rev-vdW-DF2 predicts that WSiC2 (space group P3m1) has an average DOS within approximately ±0.4 eV of the Fermi level of 0.386 states/eV per atom.
PBE+D3(BJ) predicts that Hf at the Zr position (Hf(Zr)) in MoZrS3Te (space group P3m1) (on 1 of 4 sublattice sites) has a substitutional energy of 0.08 eV.
PBE predicts that the (0001) face of Ru3Mo (space group P63/mmc) (10.7 Å thick) has an average DOS within approximately ±0.2 eV of the Fermi level of 0.984 states/eV per atom.
MACE-MPA-0+D3(BJ) (machine-learned potential) predicts that Rb3CsAs4O8 (space group Pm) has a compression modulus of 22 GPa.
In the lab, LiNbO3 (R3c) shows a shear modulus of 66.2 GPa (trigonal, single crystal, 293 K, Hill average of single-crystal constants, adiabatic, resonance), a Young's modulus of 170 GPa, a C11 of 203 GPa (trigonal, 298 K), a C12 of 54 GPa (single crystal, constant electric field), a C13 of 75 GPa (trigonal, single crystal, 293 K, ultrasonic) and a C33 of 245 GPa (single crystal). PW91 predicts that ferroelectric LiNbO3 (space group R3c) has a shear modulus (VRH average) of 41.91 GPa, a Young's modulus E in the Hill approximation of 110.5 GPa, a c11 of 178.2 GPa, a c12 of 61.04 GPa, a c13 of 58.34 GPa and a c33 of 205.1 GPa.
r2SCAN predicts that Hf at the Ti position (Hf(Ti)) in AlTaTiC (space group P-3m1) (on 1 of 8 sublattice sites) has an average DOS within approximately ±0.4 eV of the Fermi level of 0.307 states/eV per atom.
PBEsol predicts that a neutral C interstitial in Fe3CoB4 (space group Amm2) (24-atom cell) has an average DOS within approximately ±0.4 eV of the Fermi level of 0.636 states/eV per atom, a spin polarization near E_F of -20.21 %, a total spin moment m_s of the cell of 4.598 μ_B and a maximum local spin moment of 0.810 μ_B.
Experimentally, the (110) surface of AlSb (F-43m) has an electron affinity of 3.65 eV (single crystal, (110) face, photoelectric threshold minus gap). PW91 gives the (110) face of aluminium antimonide (8.8 Å thick) an electron affinity χ of 3.86 eV.
PBE+D3(BJ) gives a two-dimensional crystal of ZrHfSe4 (space group C2/m) (number of layers: 2) an electron affinity χ of 5.15 eV.
LDA gives Mo2P2O (space group R-3m) a formation energy from the elements of -0.53 eV/atom.
PBEsol gives a neutral vacant P site (Va(P)) in NiLiP2O7 (space group C2) (cell size N_atoms = 33) an average DOS within approximately ±0.4 eV of the Fermi level of 0.226 states/eV per atom, a spin polarization near E_F of -7.43 %, a total spin moment m_s of the cell of 3.133 μ_B and a maximum local spin moment of 1.084 μ_B.
PBEsol gives Mg2Cd2ZnCuO6 (space group Cm) a mean Zn–neighbor distance (4 nearest neighbors) of 2.010 Å and a mean Cu–neighbor distance (4 nearest neighbors) of 1.950 Å.
LDA predicts that AlB2-type titanium diboride has an average DOS within approximately ±0.4 eV of the Fermi level of 0.129 states/eV per atom.
MS2 predicts that the (11-20) surface of CuPt-ordered GaAlAs2 (space group R3m) (4.0 Å film) has a VBM depth below vacuum of 5.64 eV.
MACE-MPA-0 (machine-learned potential) predicts that Al substituting for Hg (site 1 of 3) in Cd3Hg3Se2Te4 (space group P1) (1 in 6) has a substitutional energy of -0.29 eV.
PBE predicts that AlGa4P3Sb2 (space group Cm) has a density ρ of 4.422 g cm⁻³, a nearest-neighbor distance averaged over all atoms of 2.440 Å, a unit-cell parameter a of 13.56 Å, a lattice parameter b of 4.089 Å, a c of 10.01 Å and a β angle of the conventional unit cell of 119.6 degrees.